* trigonal Au-Cu compound AuCu$_{2}$ (space group No. 164), uniaxial strain ∥ [0001]: -3%: LDA (remark: doubtful) energy relative to the unstrained cell 7.935 meV/atom
* monoclinic indium gallium nitride (In$_{3}$GaN$_{4}$) (space group No. 6), +3% [001]/[010] shear strain: PBEsol energy relative to the unstrained cell 2.466 meV/atom, shear stress 1.824 GPa
* rhombohedral Pb$_{6}$PAs$_{3}$ (space group No. 166), +1.5% equibiaxial strain in (0001), other strain components zero: rev-vdW-DF2 energy relative to the unstrained cell 3.647 meV/atom, mean in-plane stress, positive in tension 1.081 GPa
* ZrTi3Si4 (space group P21/m), +0.75% uniaxial strain along [010]: r2SCAN energy relative to the unstrained cell 0.497 meV/atom, uniaxial stress, positive in tension 1.572 GPa
* hexagonal Re-Ru compound ReRu$_{3}$ (space group No. 194), ε$_{biax}$ = +2.25% in the (10$\bar{1}$0) plane: PET-OMAD-S (machine-learned potential) energy relative to the unstrained cell 25.55 meV/atom, mean in-plane stress, positive in tension 12.75 GPa
* monoclinic SnGe$_{6}$Pb (space group No. 6), ε$_{biax}$ = +2% in the (100) plane: GFN1-xTB (tight binding) energy relative to the unstrained cell 6.363 meV/atom, mean in-plane stress, positive in tension 1.871 GPa
* HfZr3O8 (space group Amm2), -1.5% biaxial strain in the (001) plane, other dimensions held: PBE energy relative to the unstrained cell 9.861 meV/atom, mean in-plane stress, positive in tension -8.961 GPa
* rutile SnO$_{2}$ (space group No. 136), +1.6% equibiaxial strain in (001), other strain components zero: LDA energy relative to the unstrained cell 7.202 meV/atom, mean in-plane stress, positive in tension 5.889 GPa
* CSiO4 (space group I41md), +2.4% uniaxial strain along [110], other dimensions held: PET-OMat-S (machine-learned potential) energy relative to the unstrained cell 3.252 meV/atom, uniaxial stress, positive in tension 4.346 GPa
* trigonal Sn$_{2}$GeSi (space group No. 156), uniaxial strain ∥ [0001]: +1%: PBE (remark: doubtful) energy relative to the unstrained cell 0.744 meV/atom
* monoclinic GeSi$_{2}$N$_{4}$ (space group No. 6), ε = +1.6% along [001], all other strain components zero: SevenNet-0+D3(BJ) (machine-learned potential) energy relative to the unstrained cell 3.080 meV/atom, uniaxial stress, positive in tension 5.536 GPa
* cubic SiC$_{7}$ (space group No. 215), +2% equibiaxial strain in (001), other strain components zero: PET-MAD-S 1.6 (machine-learned potential) energy relative to the unstrained cell 15.28 meV/atom, mean in-plane stress, positive in tension 17.18 GPa
* Mg3ZnS3Se (space group Pmm2), -3% biaxial strain in the (001) plane: WC energy relative to the unstrained cell 7.279 meV/atom, mean in-plane stress, positive in tension -1.770 GPa
* Mo1 O6 Sr2 Ti1 (space group I4/m), +2% biaxial (110) strain at constant perpendicular cell length: MACE-MPA-0 (machine-learned potential) energy relative to the unstrained cell 11.78 meV/atom, mean in-plane stress, positive in tension 7.054 GPa
* Mn6PtNiN2 (space group P4/mmm), -2.4% biaxial strain in the (001) plane: LDA (remark: doubtful) energy relative to the unstrained cell 28.98 meV/atom
* orthorhombic barium zinc antimonide (Ba$_{2}$ZnSb$_{2}$) (space group No. 72), ε$_{biax}$ = +1% in the (001) plane: PBEsol energy relative to the unstrained cell 1.676 meV/atom, mean in-plane stress, positive in tension 0.786 GPa